A15 elemental iron [Pm-3n] (+2.4% equibiaxial strain in (001)) was studied in PBEsol, where its magnetic moment equals 2.10 μB per atom. When unstrained Fe (bcc α) is measured, the saturation moment per atom is 2.2 μB.

Within HSE06, Pt4AgTiCu4 [Pmmm] is found to have a volume of 14.1 Å³ per atom.